Simulation summary

HfO2:(Al,Ta) in the polar Pca2₁ phase, on 3.12% and 3.12% of cation sites respectively, stress-free, one Hf30AlTaO64 SQS, homogeneous ferroelectric reversal, oxygen shifting across the cation planes via the Pbcm phase | r2SCAN+rVV10 (remark: not checked against measurements) | barrier height for polarization switching: 162.3 meV per formula unit | energy of the polarization-reversed state with respect to the starting state, for a fixed dopant arrangement: -1.8 meV per formula unit | half of the polarisation reversal 2P_s along the c-axis: 70.8 μC cm⁻²
wurtzite Al0.83Sc0.17N doped with 8.33% Gd on the cation sites, σ = 0, Al36Sc8Gd4N48 SQS (one configuration), lowest path found for P reversal of 48 f.u., no constraint on the path | r²SCAN (remark: not checked against measurements) | barrier height for polarization switching: 60.7 meV per formula unit
polar orthorhombic (Pca21) Hf0.5Zr0.5O2 with La on 6.25% of the cation sites and compensating vacancies on 1.56% of the O sites, (001) layer under equibiaxial strain of -3%, one Hf15Zr15La2O63 special quasi-random cell, domain-wall-free switching through Pbcm with oxygen displaced across the cation layers | GGA-PBEsol (remark: not checked against measurements) | barrier height for polarization switching: 104.0 meV per formula unit | energy of the polarization-reversed state with respect to the starting state, for a fixed dopant arrangement: 5.3 meV per formula unit | half of the polarisation reversal 2P_s along the c-axis: 63.3 μC cm⁻²
Al,Gd-codoped polar orthorhombic (Pca2_1) ZrO2 with Al on 3.12% and Gd on 3.12% of the cation sites and compensating vacancies on 1.56% of the O sites, stress-free, one Zr30AlGdO63 SQS, homogeneous ferroelectric reversal, oxygen shifting across the cation planes via the Pbcm phase | GGA-PBEsol (remark: not checked against measurements) | barrier height for polarization switching: 118.6 meV per formula unit | energy of the polarization-reversed state with respect to the starting state, for a fixed dopant arrangement: -0.3 meV per formula unit | half of the polarisation reversal 2P_s along the c-axis: 69.6 μC cm⁻²
wurtzite GaN doped with 50% Sc on the cation sites, Ga24Sc24N48 SQS (one configuration), (0001) film strained biaxially by -3%, homogeneous +P to -P or reverse switching through the layered hexagonal structure | r²SCAN (remark: not checked against measurements) | barrier height for polarization switching: 380.4 meV per formula unit | energy of the polarization-reversed state with respect to the starting state, for a fixed dopant arrangement: 0.8 meV per formula unit
polar orthorhombic (Pca21) HfO2, (001) film at -1% biaxial strain, lowest unconstrained path found for polarization reversal in 32 formula units | HSE06 on r2SCAN+rVV10 geometries (remark: not checked against measurements) | barrier height for polarization switching: 38.0 meV per formula unit
wurtzite ZnO, (0001) film at +1% biaxial strain, lowest unconstrained path found for polarization reversal in 48 formula units | r²SCAN (remark: not checked against measurements) | barrier height for polarization switching: 58.9 meV per formula unit
wurtzite-structure GaN containing 8.33 at.% zinc and 8.33 at.% hafnium relative to total cations, σ = 0, Ga40Zn4Hf4N48 SQS (one configuration), lowest path found for P reversal of 48 f.u., no constraint on the path | r2SCAN+rVV10 (remark: not checked against measurements) | barrier height for polarization switching: 102.5 meV per formula unit